Computed values

According to HSE06, tetragonal Au3Bi2In in I4/mmm, #139 (remark: doubtful) has a density of states within about 0.2 eV of the Fermi level of 0.364 states/eV per atom.

At the r2SCAN+D3(BJ) level, hexagonal hafnium ditelluride in P63mc, #186 (under 3 GPa pressure) shows a volume of 29 Å³ per atom.

According to PBEsol, trigonal As2BGa2Sb in P3m1, #156 has a hole mass (harmonic mean over directions) of 0.126 m_e, a shear modulus (Hill average) of 52.24 GPa, a Young's modulus (Hill average) of 128.1 GPa, an elastic constant C11 of 154.3 GPa and an elastic constant C12 of 41.82 GPa.

At the HSE06 level, L12 lanthanum tristannide shows a mean Fermi velocity of 6.792 10⁵ m/s.

At the OFR2 level, ScHfN2 in P63/mmc shows a volume of 11 Å³ per atom.

According to PBEsol+SOC, Ru4Al3Ge in P4/mmm has a density of states within about 0.2 eV of the Fermi level of 0.697 states/eV per atom.

According to MACE-MPA-0 (machine-learned potential), Ba3CuAg2O6 in C2/m has an energy of formation of -1.6 eV per atom.

According to SevenNet-0 (machine-learned potential), tetragonal Ag3Zr2 in I4/mmm, #139 has a lowest optical phonon at the zone centre (negative if imaginary) of 74.54 cm⁻¹.

At the optB88-vdW level, hexagonal osmium monoboride shows a density of states within about 0.2 eV of the Fermi level of 0.280 states/eV per atom, a mean Fermi velocity of 7.047 10⁵ m/s, a Drude plasma energy (mean over directions) of 6.238 eV, a Drude plasma energy (in the basal plane) of 6.839 eV, a Drude plasma energy (along c) of 4.814 eV and a resistivity times mean free path, ρλ (mean over directions) of 10.17 10⁻¹⁶ Ω m².

At the r2SCANh level, monoclinic Rb2S2ScSe2Y in P2/m, #10 shows a calculated band gap of 2.7 eV.

At the LDA level, Co3InAl2 in P4/mmm shows a density of states within about 0.2 eV of the Fermi level of 0.476 states/eV per atom.

According to PET-OMat-S (machine-learned potential), tetragonal CuGaNi2 in I4/mmm, #139 has a volume of 12 Å³ per atom.

According to LDA, cubic Co2MnPb in Fm-3m, #225 has a volume of 13 Å³ per atom.

At the HSE06 level, orthorhombic HfMoNb in Imma, #74 shows a density of states within about 0.2 eV of the Fermi level of 0.859 states/eV per atom.

At the r2SCAN50 level, tetragonal Al2BInN4 in P-42m, #111 (under 5 GPa pressure) shows a calculated band gap of 6.4 eV.

According to HSE06, FeCu4S4 in I-42m (+3% uniaxial strain along [001], other dimensions held) has a density of states within about 0.2 eV of the Fermi level of 0.278 states/eV per atom, a spin polarisation near the Fermi level of 90.58 %, a largest spin moment on one atom of 3.627 μB, an energy relative to the unstrained cell of 4.612 meV/atom and a uniaxial stress, positive in tension of 2.764 GPa.

According to r²SCAN, monoclinic Mg2N4TiZr in P2/m, #10 (remark: doubtful) has a mean electron mass of 0.44 electron masses.

According to r2SCAN+D3(BJ), monoclinic Br8MgPb2Zn in C2/m, #12 (uniaxial ε_[010] = -4.5%, ε⊥ = 0) has a mean distance to the nearest neighbour of 2.710 Å, a shortest distance from Mg to its first shell of neighbours of 2.669 Å and a longest distance from Mg to its first shell of neighbours of 2.709 Å.

According to r2SCAN+rVV10, orthorhombic AuNb3 in Cmmm, #65 has a density of states within about 0.2 eV of the Fermi level of 0.705 states/eV per atom and a mean Fermi velocity of 4.608 10⁵ m/s.

At the r²SCAN level, trigonal AsGa6N2P3 in P3m1, #156 (+1% biaxial strain parallel to (0001)) (remark: without LO-TO splitting) shows a top optical phonon of 621 cm⁻¹.

At the optB88-vdW level, trigonal Ca2SrTe3 in P-3m1, #164 shows a calculated band gap of 1.6 eV.

At the r²SCAN level, rhombohedral As2Ba3H3Mg3Sb in R3, #146 shows an energy of formation of -1.0 eV per atom.

According to PET-OMat-S+D3(BJ) (machine-learned potential), orthorhombic AsBGaSb in I212121, #24 has a volume of 20 Å³ per atom.

According to PET-OMat-S (machine-learned potential), tetragonal Cd2Te5Zn3 in I-4m2, #119 has an elastic constant C44 of 24.88 GPa, a Poisson's ratio (Hill average) of 0.300, a longitudinal speed of sound in a polycrystal of 3.403 km/s, a transverse speed of sound in a polycrystal of 1.820 km/s and an elastic Debye temperature of 190.3 K.

According to r²SCAN, monoclinic Au2BiGe2Sb in Pm, #6 (uniaxial strain ∥ [001]: +1%) (remark: doubtful: the k-mesh, or the interpolation on it, may be too coarse) has a lattice constant b of 4.012 Å and a lattice constant c of 6.813 Å.

According to HSE06, monoclinic Mo3Ru in P2/m, #10 (in the Mo3Ag lattice) has a density of states within about 0.2 eV of the Fermi level of 0.764 states/eV per atom and a mean Fermi velocity of 5.093 10⁵ m/s.

According to PBEsol, hexagonal Hf2OS in P63/mmc, #194 has a bulk modulus of 188 GPa.

At the r²SCAN level, orthorhombic C3Ti4 in Cmmm, #65 shows an electron-phonon coupling constant λ of 0.323 and an electrons' mean free path at 300 K of 6.907 nm.

According to HSE06, Mg4Cu2SnGe in P-6m2 has a calculated band gap of 0.0 eV.

According to vdW-DF-C09, orthorhombic BiOsSb in Pmn21, #31 has an energy of formation of 0.3 eV per atom.

At the B3LYP level, rhombohedral aluminum monoxycarbide in R-3m, #166 shows a calculated band gap of 2.3 eV.

At the r²SCAN level, monoclinic LiNaO4Rb2Zn2 in Cm, #8 (remark: without LO-TO splitting) shows a top optical phonon of 608 cm⁻¹.